DFT results

MnNbTe (F-43m) was studied in HSE06, on the structure from r2SCAN+rVV10, of the electrons alone, at long wavelengths, where its HSE06 birefringence equals 0.000 and its index of refraction calculated with HSE06 equals 4.828.
ZnThF₆ (R-3m) was studied in HSE06, on the structure from r2SCAN, of the electrons alone, at long wavelengths, where its HSE06 birefringence equals 0.018 and its index of refraction calculated with HSE06 equals 1.656.
Within HSE06, on the structure from r2SCAN, of the electrons alone, at long wavelengths, Sr₂ZrTi(BO₃)₄ (P-1) is found to have a HSE06 birefringence of 0.165 and an index of refraction calculated with HSE06 of 1.809.
SnS₂ (Fd-3m) was studied in HSE06, on the structure from r2SCAN+rVV10, of the electrons alone, at long wavelengths, where its HSE06 birefringence equals 0.000 and its index of refraction calculated with HSE06 equals 2.505. Experimentally, SnS2 (CdI2 type, P-3m1) has a size of the birefringence of 0.69 (single crystal, at 690 nm). Experimentally, SnS2 (P-3m1) has a refractive index of 2.85 (at 589 nm, middle principal value).
Within HSE06, on the structure from r2SCAN+rVV10, of the electrons alone, at long wavelengths, PoO(SeO₃) (Pmc2₁) is found to have a HSE06 birefringence of 0.124 and an index of refraction calculated with HSE06 of 2.164.
Within HSE06, on the structure from r2SCAN+rVV10, of the electrons alone, at long wavelengths, BaSn₇S₈ (R3) is found to have a HSE06 birefringence of 0.079 and an index of refraction calculated with HSE06 of 2.940.
MgGeTe₂ (R-3m) was studied in HSE06, on the structure from r2SCAN+rVV10, of the electrons alone, at long wavelengths, where its HSE06 birefringence equals 0.362 and its index of refraction calculated with HSE06 equals 3.961.
RbErHgCl₆ (P312) was studied in HSE06, on the structure from r2SCAN+rVV10, of the electrons alone, at long wavelengths, where its HSE06 birefringence equals 0.103 and its index of refraction calculated with HSE06 equals 1.655.